Q: What does DFT (r2SCAN) give for CrVB<sub>2</sub> (Amm2) (at 5 gigapascals) (remark: without LO-TO splitting)?
A: The highest-frequency Γ mode without LO–TO splitting is 826 1/cm.